Calculated properties

Crystal & Symmetry & System & Theory & Surface energy σ [J/m2] \\
\hline
SrPtSi & P213 & (201) surface & r²SCAN & 1.16 \\